DFT results

We ran DFT (r2SCAN) on an In atom (bonded to 6 O; 2.75 Å from the defect) at interstitial H (charge +1; as a hydroxyl; nearest metals Zn at 2.6 Å, Ga at 2.6 Å, Zn at 2.7 Å, In at 2.8 Å and In at 3.2 Å) in amorphous phase of InGaZnO4 (3 K/ps quench) (remark: such values missed their lab check, which had only other elements; a learned potential made the glass; includes a lasting rearrangement of the glass) and found that its ¹¹⁵In quadrupole coupling C_Q (eQV_zz/h) is 208 MHz and its EFG asymmetry parameter η is 0.30.